Calculated properties

(110) MgF$_2$, ligand transfer F* + GaCl3 → Cl* + GaFCl2, which hands Cl to a top Mg atom (originally bonded to 5 F), cell area 1.58 nm² by r2SCAN+rVV10 (remark: the ligand ends on another atom) => Cl-Mg distance in the product between the atoms that were meant to bond 3.80 angstrom